DFT results

When ZrTiGeSi3 in C2, No. 5 is calculated with GGA-PBE (remark: doubtful: it includes the strain energy of another functional's geometry), the energy of formation is -0.49 eV per atom. When a sheet of Sc4SeTe5 in Cm (2 layers) is calculated with rev-vdW-DF2, the cleavage energy is 0.35 J/m². When InGa2As3 (indium gallium arsenide) in Cmc21, No. 36 is calculated with PET-OMAD-S (machine-learned potential), the volume is 24.5 Å³ per atom. We ran GGA-PBE on a (110)-oriented Ti2CN surface in P4/mmm, No. 123 (6.4 Å film) and found that its work function is 3.49 eV. We ran PBE+D4 on a (110)-oriented ordered Cd0.5Zn0.5Te surface in I-42d, No. 122 (8.9 Å film) and found that its computed band gap is 1.72 eV. We ran GFN1-xTB (tight binding) on HfGeSi4N8 in Pm, No. 6 and found that its volume is 11.9 Å³ per atom. We ran r2SCAN+rVV10 on an arsenic substitutional on selenium (As_Se) (site 3 of 3) in ordered TiSe1.5Te0.5 in P3m1, No. 156 (1 in 12) and found that its density of states within about 0.4 eV of the Fermi level is 0.534 states/eV per atom. When a (010)-oriented surface of HfZrTiN3 (hafnium zirconium titanium nitride) in Imm2, No. 44 (4.5 Å film) is calculated with GGA-PBE, the mean distance to the nearest neighbour is 2.172 Å, the distance between the film's outermost nuclei is 2.506 Å and the shortest distance between two atoms is 2.151 Å.